According to r2SCAN, the LiBa2ScSi2(001) surface (P-4m2) has a surface formation energy of 0.30 J m⁻². At the r2SCAN level, the Ti2Au3C(0001) surface (P63/mmc) shows a surface formation energy of 0.90 J m⁻².